amorphous Si3N4 with 4.3 NH2 and 4.3 NH per nm², tetrakis(dimethylamido)titanium adsorbed on a full inhibitor layer of acetylacetone (enol) (bound by Hacac + NH2* → C5H7O2* + NH3; 3.4 per nm²), less one molecule per cell,, 1.16 nm² cell / rev-vdW-DF2//r2SCAN+rVV10 (remark: not checked against measurements; one patch of a glass that a learned potential made; the slab has a lower form) / molecular ΔE$_{ads}$ (negative for binding): -0.50 eV
the gas-phase dissociative electron attachment e⁻ + Ru(allyl)Cl(CO)3 → RuCl(CO)3⁻ + allyl / B2GP-PLYP-D3(BJ)//ωB97X-D3(BJ) (remark: not checked against measurements) / 0 K thermochemical threshold energy: -0.34 eV
a stack of MoSe2, MoSe2 and WSe2 (bottom to top) in AbA CaC AbA stacking, sites lettered from the bottom, anions in capitals, strained to a common lattice / rev-vdW-DF2 (remark: not checked against measurements) / van der Waals gap between the facing atomic planes of layers 1 and 2 from the bottom: 3.156 angstrom / van der Waals gap between the facing atomic planes of layers 2 and 3 from the bottom: 3.174 angstrom
Al-doped monoclinic HfO$_2$ (P21/c) with 6.25% of cation sites doped, charge-compensating O vacancies on 1.56% of O sites and uncompensated O vacancies on a further 3.12%, σ = 0, single SQS configuration, Hf$_{30}$Al$_2$O$_{61}$ / HSE06 (remark: not checked against measurements) / calculated E$_g$ (counting any defect levels): 2.02 eV
α-AlF$_3$(01$\bar{1}$2) at its sixfold-coordinated site, ligand transfer F* + AlCl(CH3)2 → CH3* + AlFCl(CH3), which hands CH3 to a top Al atom (originally bonded to 6 F), A = 1.92 nm² per surface cell / r2SCAN+rVV10 (remark: the saddle may be that of another motion) / ZPVE correction to the activation barrier from the adsorbed state: -0.01 eV / ZPE(TS) − ZPE(separated reactants): 0.05 eV
hydrogenated amorphous silicon nitride (SiN:H) with 20% H (modelled as Si44N62H26), reaction Si-N + HF → Si-F + H-N of one molecule with one Si-N bond, mean over 3 typical bonds / PBE0-D3(BJ) on r2SCAN+rVV10 geometries (remark: the same calculation in r2SCAN+rVV10 missed its lab check on reaction energies; the glass is a bond-switching model; many such bonds gave no path; at some sites the attacked bond doesn't fully break) / overall reaction energy from the free gas molecule and guest-free glass to the product (negative if downhill): 0.44 eV
amorphous Ga2O3, O atom (bonded to 3 Ga; 2.74 Å from the defect) at interstitial H (charge +1; as a hydroxyl; nearest metals Ga at 2.4 Å, Ga at 2.5 Å, Ga at 3.0 Å, Ga at 3.3 Å and Ga at 3.4 Å) / LAK on r2SCAN geometries (remark: such values missed their lab check; a learned potential made the glass) / ¹⁷O quadrupole coupling C_Q (eQV_zz/h): 3.77 MHz
elementary step CH$_3$CH* → CH$_2$CH* + H* at the N/Ti-terminated (100) surface of TiN / rev-vdW-DF2 / length of the breaking C-H bond in the transition state: 1.74 angstrom / ν$_{imag}$ of the transition state (magnitude, slab frozen): 535 cm-1 / total net Bader charge of the adsorbed species in the TS geometry: -0.86 e / ZPE correction to the forward barrier: -0.16 eV
fluorine incorporated in place of oxygen in a low-density amorphous InGaZnO$_4$ network (mass density 5.53 g/cm³), E$_F$ = E$_C$, with ½F$_2$ and ½O$_2$ as reference states / HSE06 (relaxed in HSE06) (remark: a learned potential made the glass; not checked against measurements; some of its traps are shallow in r2SCAN, and may ionise in a larger cell) / SD of E$_{form}$ over sites (charge state -1): 0.50 eV
amorphous Hf$_{0.5}$Zr$_{0.5}$O$_2$ on an amorphous SiO$_2$ substrate, O atom (bonded to 3 Zr at 2.03 to 2.12 Å; 5.6 Å into the amorphous Hf0.5Zr0.5O2 from the interface) in a stack / HSE06 ΔSCF (remark: atoms' shifts narrowly missed their lab check; one small model of the interface) / O 1s CLS vs. mean BE inside a-Hf$_{0.5}$Zr$_{0.5}$O$_2$: -0.41 eV
an O vacancy near the interface of SiO2 on Si(110), 0.6 Å into the amorphous SiO2 from interface 2, at a site bonded to 2 Si / HISS (remark: one site in one model; one charge is only metastable; the same calculation in HSE06 missed its lab check) / +1/0 trap level above the silicon valence band edge: -2.47 eV
CH$_3$C(C)(CH$_2$)NH$_2$* dissociation to CH$_3$C(CH$_2$)NH$_2$* + C* on β-Mo$_2$N(001) (Mo/N termination) / harmonic transition-state theory on r2SCAN+rVV10//rev-vdW-DF2 (remark: the same calculation in rev-vdW-DF2 missed its lab check on barriers) / lg(k$_{fwd}$/s⁻¹) at 200 °C: 5.1 / lg(k$_{fwd}$/s⁻¹) at 300 °C: 6.6 / lg(k$_{fwd}$/s⁻¹) at 400 °C: 7.6 / common logarithm of the rate constant of the back reaction in s⁻¹ per site, at 300 °C and unit coverages: 0.8
gaseous CH3CHCCCH2, partial pressure 10 Pa in 100 Pa of N$_2$ / unimolecular rate theory on r2SCAN-D4//PBE0-D3(BJ) (remark: the same calculation in ωB97M-V missed its lab check on main-group rates; faster routes may be missing) / log k upper limit (base 10, k in s⁻¹) for total one-step unimolecular decomposition at 100 °C: -25.9 / log k upper limit (base 10, k in s⁻¹) for total one-step unimolecular decomposition at 200 °C: -16.6 / log k upper limit (base 10, k in s⁻¹) for total one-step unimolecular decomposition at 300 °C: -10.4 / log k upper limit (base 10, k in s⁻¹) for total one-step unimolecular decomposition at 400 °C: -6.1 / lower bound on decomposition temperature T$_{dec}$, defined by a total one-step unimolecular rate of 0.01 s⁻¹: 540 °C
diamond-cubic Ge [Fd-3m], Se on Ge's site, neutral, 1e20 defects/cm³ / r2SCAN + T-matrix and Boltzmann transport (remark: this method missed its lab check; rough, as its electronic state depends on the k-points; sensitive to a small gap between the defect's levels) / reduction in lattice thermal conductivity at 300 K: 41 % / 300 K thermal resistivity rise due to defects: 12 m K/kW
one Na atom on a free-standing pristine MoSe$_2$ monolayer with the trigonal prismatic 1H structure, activated state for permeation through the membrane / r2SCAN+rVV10 / atom-to-midplane distance of the sheet: 0.25 angstrom / Bader charge of Na: 0.77 e / Hirshfeld moment on Na: 0.01 Bohr magnetons / total magnetic moment: 1 Bohr magnetons / r$_{min}$(Na–Mo): 2.39 angstrom / r$_{min}$(Na–Se): 2.45 angstrom
Si$_{0.5}$Ge$_{0.5}$(100) with all dimers as OH–Si–Ge–H, alternating in orientation along the row, surface O atom (bonded to H and Si, and to In of the adsorbate; level with the adsorbate-free surface's top heavy atom) beside reacted InMe3 (split into C2H6In (on Ge and O) and CH3 (on Si)), adsorbed at a surface density of 0.82 × 10¹⁴ per cm² / HSE06 ΔSCF on r2SCAN+rVV10 geometries (remark: its lab check passed, but had no case like this; one random arrangement of the alloy; other products may be lower) / O 1s core-electron binding energy (CEBE) from the adsorbate-free substrate's vacuum level on a scale anchored to one measured line: 537.32 eV
wurtzite AlN co-doped with Ca (16.7% of cation sites) and Ti (16.7% of cation sites), (0001) film, -3% epitaxial strain, one Al$_{32}$Ca$_8$Ti$_8$N$_{48}$ SQS supercell, single-domain state / LDA (remark: the same calculation in r2SCAN+rVV10 missed its lab check) / clamped-film piezoelectric coefficient d$_{33}$,f along the film normal: 3.77 pm/V
the aqueous half-reaction [RuOF4(H2O)] + 2 e⁻ ⇌ [RuF4(OH)2]²⁻ / PBE0-D3(BJ)/SMD//B3LYP-D4 with 12 explicit outer waters (remark: the method's mean absolute error on like measurements is 0.19 V; spin-contaminated) / standard reduction potential E° versus the standard hydrogen electrode: 1.80 V
amorphous SiO2 on β-Ga2O3(-201), mean line of the regular Ga atoms inside the β-Ga2O3 in a stack / HSE06 ΔSCF (remark: one small model of the interface) / difference of the Ga 2p binding energy from that of gaseous GaCl3 (the solid's counted from the valence band maximum of β-Ga2O3, and the gas's from the vacuum level): -11.43 eV
alpha-GaN, Li$_{Ga}$ center, charge 0, spin 1, about Cs symmetry, nucleus: N with 3 Ga at 1.89 to 1.91 Å and 1 Li at 1.91 Å, 3.4 Å from the atom with the most spin, mean of 2 alike / HSE06 / a$_{iso}$(¹⁴N): 2.40 MHz / axial part b of the ¹⁴N hyperfine interaction (A∥ = a$_{iso}$ + 2b): 1.30 MHz / C$_Q$(¹⁴N): -1.80 MHz / η$_{EFG}$: 0.08 / atomic spin population (Voronoi partitioning): 0.058 electrons / net s-electron spin within the atom's projector augmented-wave sphere: 0.002 electrons
Al(N(CH$_3$)$_2$)F* decomposition to Al(N(CH$_3$)$_2$)* + F* on the aluminum-terminated (100) surface of RuAl / harmonic transition-state theory on RPBE//rev-vdW-DF2 / lg(k$_{fwd}$/s⁻¹) at 200 °C: 5.9 / lg(k$_{fwd}$/s⁻¹) at 300 °C: 7.2 / lg(k$_{fwd}$/s⁻¹) at 400 °C: 8.1 / common logarithm of the rate constant of the back reaction in s⁻¹ per site, at 300 °C and unit coverages: 7.8
reaction of adsorbed Al(CH$_3$) with adsorbed H to form adsorbed Al and adsorbed CH$_4$ on Al-terminated Al$_3$Ti(110) / harmonic transition-state theory on optB88-vdW//rev-vdW-DF2 (remark: the same calculation in rev-vdW-DF2 missed its lab check on barriers; a lower path, on which other bonds change too, may exist) / log10 of the forward reaction rate per site in s⁻¹ at unit coverages and 200 °C: -7.1 / log10 of the forward reaction rate per site in s⁻¹ at unit coverages and 300 °C: -3.6 / log10 of the forward reaction rate per site in s⁻¹ at unit coverages and 400 °C: -1.2 / common logarithm of the rate constant of the back reaction in s⁻¹ per site, at 300 °C and unit coverages: -4.3
aqueous cleavage of the Si-O bond of Si(CH2Cl)(OH)2-OSiH3 (a cluster model of a low-k film or a silane's monolayer) by water (helped by H3PO4), 3 additional explicit water molecules, 1 M etchant, associative mechanism / LC-ωPBE-D3(BJ)/SMD//B3LYP-D4 (remark: this method missed its lab check; in ωB97M-V/SMD it lies below a neighboring minimum, so is no barrier from that side) / Gibbs free energy difference ΔG at 25 °C of transition state 1 (Si-O formation accompanied by H transfer) with respect to the sum of the isolated reactants: 82.1 kJ mol⁻¹ / G(TS2) − G(separated reactants) for Si–O bond breaking with H transfer at 25 °C: 87.0 kJ mol⁻¹
aqueous conversion of [Ta(O2)2(OH)(H2O)3] (distorted dodecahedral, singlet, ligand bound by 4 O) to [Ta(O2)2(OH)(H2O)2] (pentagonal bipyramidal, singlet, ligand bound by 4 O), balanced by liquid water; ligand, in any protonation state: peroxide / ωB97M-V/SMD//B3LYP-D4 with no outer waters (remark: not checked against measurements) / standard Gibbs energy change at 25 °C: -0.4 kJ mol⁻¹
gas-phase reaction Ir(hfac)(chd) + H2 → IrH(chd) + Hhfac, chd: 1,3-cyclohexadiene, hfac: hexafluoroacetylacetonato / ωB97M(2)//PBE0-D3(BJ) (remark: not checked against measurements) / enthalpy change of the reaction at 298 K: 192.1 kJ mol⁻¹
wz-GaN with a cation-site Lu concentration of 8.33%, (0001) film, in-plane biaxial strain +3%, a single quasi-random Ga$_{44}$Lu$_4$N$_{48}$ configuration, best (lowest) unconstrained path found for reversing P in 48 f.u. / HSE06 on r2SCAN+rVV10 geometries / calculated E$_g$ (at the transition state): 2.66 eV
amorphous HfO$_2$ on an amorphous InGa$_3$Zn$_2$O$_8$ substrate, Hf atom (bonded to 7 O at 2.06 to 2.30 Å; 5.7 Å into the amorphous HfO2 from the interface) in a stack / HSE06 (remark: one small model of the interface) / q_Hf (IAO, ground state): 1.58 e
aqueous-phase scission of the Si-C linkage by HF$_2$⁻ in the SiF$_3$-CH$_3$ cluster representing an organosilicate low-κ dielectric, 4 additional explicit water molecules, 1 M etchant, associative mechanism / r2SCAN-D4/SMD//B3LYP-D4 (remark: this method missed its lab check) / free energy of the product complex with respect to the isolated reactants at 25 °C: -129.9 kJ mol⁻¹
clean NiAl(110) surface, surface Ni atom (bonded to 6 Al and 3 Ni, and to P of the adsorbate; 0.2 Å below the adsorbate-free surface's top heavy atom; one of 2 alike) beside reacted PCl3 (split into P (on Al and Ni) and 3 × Cl (on Al and Ni)), adsorbed at a surface density of 1.08 × 10¹⁴ per cm² / r2SCAN+rVV10 (remark: other products may be lower) / d$_{min}$(Ni–Al): 2.38 angstrom / maximum bond distance r$_{max}$(Ni–Al): 2.56 angstrom / shortest Ni–Ni bond length: 2.75 angstrom / longest Ni–Ni bond length: 2.81 angstrom / Ni–P bond length to the adsorbate: 2.23 angstrom
initially unpassivated nickel (111) surface with chlorine adsorbed to an areal density of 6.4 atoms/nm², A = 0.62 nm² per surface cell / r2SCAN+rVV10 / number of cleaved back bonds in the supercell: 0.0
tetragonal (P42/nmc) Hf0.5Zr0.5O2 with Sm on 18.8% of the cation sites and compensating vacancies on 4.69% of the O sites, stress-free, one quasi-random Hf13Zr13Sm6O61 cell / HSE06 (remark: the same calculation in r2SCAN+rVV10 missed its lab check; the tetragonal cell is distorted, and is tetragonal only on average; nearer to cubic than to tetragonal) / direction-averaged clamped-strain static permittivity: 30.9 / ε$_{min}$^S (static, smallest principal value): 26.5 / middle principal static relative permittivity at fixed strain: 31.6 / maximum principal value of the clamped static dielectric tensor (constant strain): 34.6
Si(110) with H termination away from the reaction site, reaction SiH4(g) → SiH3* + H* (dissociative adsorption) at two bonded surface atoms (bare Si and bare Si), lateral cell area of 1.25 nm² / transition-state theory on rev-vdW-DF2//r2SCAN+rVV10 (remark: r2SCAN+rVV10 missed its lab check on barriers) / log10 of the reaction rate per free site in s⁻¹ from the gas at 1 Torr and 400 °C: 1.3 / log10 of the reaction rate per free site in s⁻¹ from the gas at 1 Torr and 600 °C: 1.7 / log10 of the reaction rate per free site in s⁻¹ from the gas at 1 Torr and 800 °C: 1.9 / log10 of the reaction rate per free site in s⁻¹ from the gas at 1 Torr and 1000 °C: 2.1 / log10 of the surface reaction rate constant in s⁻¹, starting from the adsorbed state, at 400 °C: 8.9 / log10 of the surface reaction rate constant in s⁻¹, starting from the adsorbed state, at 600 °C: 9.6